DFT results

DFT (LDA) gives the (110) surface of MoFe2Al (Fm-3m) (10.2 Å film) (remark: not the ground state) a net magnetization of 0.00 μB per atom.
DFT-r2SCAN gives BaSr3Ni2H8 (Amm2) an enthalpy of mixing ΔH_mix from the I4/mmm end members Sr₂NiH₄ and Ba₂NiH₄ of 6.847 meV per atom.
DFT-HSE06 gives a (110) surface slab of Nb₄W₃Mo₄ intermetallic (thickness: approx. 9 Å, indexing: ordered cell, substitution: Cr for outermost W) a work function of 4.13 eV.
DFT-PBEsol predicts that cobalt metastannate (R3̄) has a volume per atom of 11.2 Å³ per atom.
DFT-r2SCAN gives SrPd₂In intermetallic (P6₃/mmc) a volume per atom of 23.7 Å³ per atom.
DFT-r2SCAN gives a neutral Pd antisite on the Hf site (Pd_Hf) in Hf₂VPd₉ intermetallic (P4/mmm) (24-atom supercell) a N(E) within ~0.4 eV of EF of 0.599 states/eV per atom, a spin polarisation near the Fermi level of 22.84 %, a total magnetization of the cell of 2.707 μ_B and a maximum local spin moment of 1.730 μ_B.
DFT-HSE06 gives a Ba dopant on an Y site (BaY) in YGaAl₆N₈ (yttrium gallium aluminum nitride) (P4̄2m) (1 of 4 replaced) (remark: doubtful: it includes the strain energy of another functional's geometry) a substitution energy E_sub of 6.38 eV.
DFT-r2SCAN gives CaPb₂SnTe₄ (calcium lead tin telluride) (P2/m) a cell parameter a of 7.925 angstrom, a b of 4.567 angstrom and a unit-cell parameter c of 7.929 angstrom.
DFT-PBEsol gives Sc₄Ga₂O (scandium gallium oxide) (I4/mmm) a formation energy of -1.28 eV per atom.
DFT-r2SCAN predicts that As substituting for S (site 2 of 3) in a sheet of WMoS3Se (8.33% As) has a z_max − z_min of the atomic positions of 3.477 angstrom, a mean dopant–neighbour distance over the 3 closest atoms of 2.558 angstrom and a relative variation of the area per atom of 1.044 %.
rev-vdW-DF2 gives Ca₈Pt₅Au intermetallic (I4̄) a N(E) within ~0.4 eV of EF of 0.392 states/eV per atom.
DFT-r2SCAN gives a neutral interstitial Li atom (Liᵢ) in Cd₂BiAsO₆ (Cmc2₁) (40-atom supercell, referenced to the pure elements) a defect formation energy of -0.36 eV.
DFT-PBEsol gives Au₄Cu₄Sn intermetallic (I4/m) a N(E) within ~0.2 eV of EF of 0.301 states/eV per atom.
DFT-PBEsol gives SnNi₂Se₃ (tin nickel selenide) (P3̄m1) a formation energy of -0.35 eV per atom.
DFT-r2SCAN gives the (100) surface plane of Ag₄Zn₅ intermetallic (I4/mmm) (8.2 Å thick) a mean nearest-neighbour distance of 2.671 angstrom, a slab thickness d between the centres of the outermost atoms of 6.934 angstrom and a shortest nearest-neighbor distance of 2.634 angstrom.
DFT-PBEsol gives a Ge dopant on a B site (GeB) (site 2 of 2) in FeB₄O₇ (Cmcm) (1 of 16 replaced) (remark: doubtful: the cell isn't fully relaxed) a N(E) within ~0.4 eV of EF of 0.245 states/eV per atom, a spin polarisation near the Fermi level of -100 %, a total magnetization of the cell of 15 μ_B and a maximum local spin moment of 3.297 μ_B.